Calculated properties

crystal & system & method & shortest C-Rh contact [Å] & net Bader charge of the C solute atom [e] & C solute Voronoi volume [Å³] \\
\hline
interstitial C at the asymmetric 35.4° grain boundary (1 -4 1)/(-11 -4 5) (Σ27) in fcc Rh & site ranked 1 of 129 from the most stable by a learned potential, 1.09 solute atoms per nm² & r²SCAN & 1.96 & -0.53 & 9.8 \\